Calculated properties

Crystal  Symmetry  Case  Method  Remark  ²⁷Al Fermi contact coupling A$_{iso}$ [MHz]  ²⁷Al dipolar hyperfine coupling b (A$_{∥}$ = a$_{iso}$ + 2b) [MHz]
wurtzite AlN  P63mc  B on Al's site next to O on N's site, charge 0, spin 1/2, about Cs symmetry, nucleus: Al with 4 N at 1.87 to 1.92 Å, 3.09 Å from the atom with the most spin, mean of 2 alike  r2SCAN on HSE06 geometries  the isotropic part lacks core polarization  16.3  1.22
α-aluminum(III) oxide  R-3c  ($\mathrm{Ga_{Al}}$ + $\mathrm{Si_{Al}}$) complex, charge 0, spin 1/2, about C3 symmetry, nucleus: Al with 6 O at 1.83 to 2.00 Å, 3.77 Å from the atom with the most spin, mean of 3 alike  r2SCAN on HSE06 geometries  this charge is never the stable one; the isotropic part lacks core polarization  7.38  0.33